Calculated properties

Compound, Space group, Method, Effective mass of electrons [m_0]
Sr2Ge, Fm-3m, DFT-r2SCAN, 0.67
Lu(SeO3)Cl, Pnma, DFT-r2SCAN, 3.90
AgPdAs₂O₇, C2, DFT-r2SCAN, 2.40
Cs2BaCu2H6, C2/m, DFT-r2SCAN, 0.85